Computed values

[r2SCAN] Ge2Si5 (Cm), neutral point defect V_Ge (site 3 of 4), supercell of 42 atoms (remark: doubtful): cell spin magnetic moment = 0.250 Bohr magnetons, largest on-site spin moment = 0.033 Bohr magnetons
[LDA] Ge3Si3N8 (R3), neutral N vacancy (next to 3 Si), 28-atom cell: cell spin magnetic moment = 0.995 Bohr magnetons, largest on-site spin moment = 0.197 Bohr magnetons
[PW91] ordered Mg0.2Zn0.8S0.2Se0.8 (Cm), point defect As_Se (site 3 of 4), sublattice concentration 1/12 (remark: doubtful: the moment doesn't fit the electron count, so bands are partly filled on this k-mesh): cell spin magnetic moment = 0.571 Bohr magnetons, largest on-site spin moment = 0.132 Bohr magnetons
[PBE] PbSiC2 (P3m1), point defect N_C (next to 1 Si), dopant: N, 25% (remark: doubtful): cell spin magnetic moment = 0.180 Bohr magnetons, largest on-site spin moment = 0.041 Bohr magnetons
[r2SCAN] NiGa2S4, In substituting for Ga in a sheet, 1 in 8 (remark: not the ground state): cell spin magnetic moment = 8 Bohr magnetons, largest on-site spin moment = 1.398 Bohr magnetons
[PBEsol] spinel nickel germanate, neutral point defect H_i, supercell of 28 atoms: cell spin magnetic moment = 15 Bohr magnetons, largest on-site spin moment = 1.504 Bohr magnetons
[LDA] Li2HfF6 (P-31m), neutral Hf-on-Li antisite, 27-atom cell: cell spin magnetic moment = 1 Bohr magnetons, largest on-site spin moment = 0.391 Bohr magnetons
[PBEsol] ordered Al0.5In0.5GaO3 (R3), point defect Cd_Al, sublattice concentration 1/4: cell spin magnetic moment = 1 Bohr magnetons, largest on-site spin moment = 0.122 Bohr magnetons
[r2SCAN] Mn2CoAl (F-43m), neutral Al-on-Co antisite, 32-atom cell (remark: doubtful: the moment doesn't fit the electron count, so bands are partly filled on this k-mesh): cell spin magnetic moment = 67.55 Bohr magnetons, largest on-site spin moment = 3.744 Bohr magnetons
[PBE+D3(BJ)] beta-silicon carbide, point defect In_Si, sublattice concentration 1/16 (remark: doubtful): cell spin magnetic moment = 0.281 Bohr magnetons, largest on-site spin moment = 0.028 Bohr magnetons
[PBE] SnZnMgO4 (Imma), point defect Bi_Sn, sublattice concentration 1/4 (remark: doubtful): cell spin magnetic moment = 0.201 Bohr magnetons, largest on-site spin moment = 0.038 Bohr magnetons
[RPBE] ordered W0.5Mo0.5SeTe (P3m1), point defect Bi_Se (site 1 of 4), sublattice concentration 1/16 (remark: doubtful: the moment doesn't fit the electron count, so bands are partly filled on this k-mesh): cell spin magnetic moment = 0.619 Bohr magnetons, largest on-site spin moment = 0.157 Bohr magnetons
[r2SCAN+D3(BJ)] ordered Ge0.5Si2.5N4 (I-4), neutral point defect V_Si (site 2 of 2), supercell of 28 atoms: cell spin magnetic moment = 4 Bohr magnetons, largest on-site spin moment = 0.271 Bohr magnetons
[PBE] LuScSi2O7 (C2), Sb substituting for Si, 1 in 8: cell spin magnetic moment = 1 Bohr magnetons, largest on-site spin moment = 0.276 Bohr magnetons
[LDA] TiSn2S4Se2 (P3m1), neutral Ti interstitial, 36-atom cell (remark: doubtful: the moment doesn't fit the electron count, so bands are partly filled on this k-mesh): cell spin magnetic moment = 0.625 Bohr magnetons, largest on-site spin moment = 0.175 Bohr magnetons
[PBE] InYAl2N4 (P-42m), C substituting for N, 25% C: cell spin magnetic moment = 1 Bohr magnetons, largest on-site spin moment = 0.451 Bohr magnetons
[PBE+D3(BJ)] BCT-zinc oxide, point defect P_O, 1-in-16 doping, with +3% equibiaxial strain parallel to (001): cell spin magnetic moment = 1 Bohr magnetons, largest on-site spin moment = 0.432 Bohr magnetons
[revPBE] BaSr2Ti3O9 (P-3m1), Sb substituting for Ti (site 1 of 2), 1 in 9 (remark: doubtful): cell spin magnetic moment = 0.001 Bohr magnetons, largest on-site spin moment = 0.000 Bohr magnetons
[PBE] beta-aluminum fluoride, neutral point defect V_Al (site 2 of 2), supercell of 24 atoms: cell spin magnetic moment = 3 Bohr magnetons, largest on-site spin moment = 0.376 Bohr magnetons
[r2SCAN] NbTaO5 (Pm), point defect N_O (next to 2 Ta), sublattice concentration 1/20: cell spin magnetic moment = 1 Bohr magnetons, largest on-site spin moment = 0.558 Bohr magnetons
[PBEsol] ordered GaAs0.75P0.25 (P-43m), neutral point defect H_i, supercell of 32 atoms (remark: doubtful: the moment doesn't fit the electron count, so bands are partly filled on this k-mesh): cell spin magnetic moment = 0.636 Bohr magnetons, largest on-site spin moment = 0.099 Bohr magnetons
[r2SCAN] TaK2SbO6 (P4/mmm), point defect N_O (next to 1 Sb and 1 Ta), dopant: N, 16.7%: cell spin magnetic moment = 1 Bohr magnetons
[r2SCAN] ordered CdS0.5Te0.5 (P3m1), point defect Sb_S, doped with 16.7% antimony, biaxially strained by +3% in the ordered crystal's own (0001) plane (remark: doubtful): cell spin magnetic moment = 1 Bohr magnetons
[PBE] cubic strontium titanate (Pm-3m), neutral point defect V_Sr, supercell of 40 atoms: cell spin magnetic moment = 0.029 Bohr magnetons, largest on-site spin moment = 0.001 Bohr magnetons